Computed values

Cu<sub>2</sub>CdGeTe<sub>2</sub>Se<sub>2</sub> (C2)
functional: r2SCAN+rVV10
remark: without LO-TO splitting
top zone-centre optical mode: 251 1/cm

Tm(OH)<sub>2</sub>Cl (P2<sub>1</sub>/m)
functional: r2SCAN+rVV10
remark: without LO-TO splitting
top zone-centre optical mode: 3690 1/cm

Al<sub>3</sub>O<sub>4</sub>F (Cc)
functional: DFT-r2SCAN
remark: without LO-TO splitting
top zone-centre optical mode: 858 1/cm

KPrPdO<sub>3</sub> (potassium praseodymium palladium oxide) (C2/m)
functional: DFT-r2SCAN
remark: without LO-TO splitting
top zone-centre optical mode: 631 1/cm

ordered Hf<sub>0.5</sub>Zr<sub>0.5</sub>S<sub>2</sub> (C2/m)
functional: r2SCAN+rVV10
remark: without LO-TO splitting
top zone-centre optical mode: 332 1/cm

Mn3SnO8 (P63mc)
functional: r2SCAN+U
remark: without LO-TO splitting
top zone-centre optical mode: 779 1/cm

K<sub>2</sub>Ag<sub>2</sub>GeS<sub>4</sub> (Fddd)
functional: DFT-r2SCAN
remark: without LO-TO splitting
top zone-centre optical mode: 391 1/cm

Ca<sub>2</sub>Hf<sub>7</sub>O<sub>16</sub> (calcium hafnium oxide) (R-3)
functional: DFT-r2SCAN
remark: without LO-TO splitting
top zone-centre optical mode: 799 1/cm

marcasite-type ruthenium diantimonide
functional: DFT-r2SCAN
remark: without LO-TO splitting
top zone-centre optical mode: 243 1/cm

La<sub>2</sub>InAlO<sub>6</sub> (lanthanum indium aluminum oxide) (P2<sub>1</sub>/c)
functional: DFT-r2SCAN
remark: without LO-TO splitting
top zone-centre optical mode: 685 1/cm

RbCu2I3 (Cmcm)
functional: r2SCAN+rVV10
remark: without LO-TO splitting
top zone-centre optical mode: 178 1/cm

AgAu<sub>2</sub>F<sub>12</sub> (silver gold fluoride) (P-1)
functional: r2SCAN+rVV10
remark: without LO-TO splitting
top zone-centre optical mode: 663 1/cm

LiSr<sub>3</sub>Be<sub>3</sub>(BO<sub>3</sub>)<sub>3</sub>F<sub>4</sub> (R3m)
functional: DFT-r2SCAN
remark: without LO-TO splitting
top zone-centre optical mode: 1343 1/cm

AgNb(PO<sub>4</sub>)<sub>2</sub> (C2/m)
functional: DFT-r2SCAN
remark: without LO-TO splitting
top zone-centre optical mode: 1256 1/cm

InAsS<sub>3</sub> (Cmc2<sub>1</sub>)
functional: r2SCAN+rVV10
remark: without LO-TO splitting
top zone-centre optical mode: 344 1/cm

Ba<sub>3</sub>Ti<sub>2</sub>S<sub>7</sub> (barium titanium sulfide) (I4/mmm)
functional: DFT-r2SCAN
remark: has imaginary modes; without LO-TO splitting
top zone-centre optical mode: 330 1/cm

Fe3Co (P4/mmm)
functional: DFT-r2SCAN
remark: without LO-TO splitting
top zone-centre optical mode: 326 1/cm

WO3 (P4/nmm)
functional: DFT-r2SCAN
remark: has imaginary modes; without LO-TO splitting
top zone-centre optical mode: 1054 1/cm

CaGe (Cmcm)
functional: DFT-r2SCAN
remark: without LO-TO splitting
top zone-centre optical mode: 219 1/cm

K<sub>2</sub>Ga<sub>2</sub>O(BO<sub>3</sub>)<sub>2</sub> (P321)
functional: DFT-r2SCAN
remark: without LO-TO splitting
top zone-centre optical mode: 1366 1/cm

AgNiInF<sub>6</sub> (silver nickel indium fluoride) (P-31c)
functional: r2SCAN+U
remark: without LO-TO splitting
top zone-centre optical mode: 477 1/cm

LiHoGe (lithium holmium germanide) (P-62m)
functional: DFT-r2SCAN
remark: without LO-TO splitting
top zone-centre optical mode: 399 1/cm

NaSrFeF6 (P212121)
functional: r2SCAN+U
remark: without LO-TO splitting
top zone-centre optical mode: 536 1/cm

Sr<sub>2</sub>MgAs<sub>2</sub> (strontium magnesium arsenide) (Cmc2<sub>1</sub>)
functional: r2SCAN+rVV10
remark: without LO-TO splitting
top zone-centre optical mode: 286 1/cm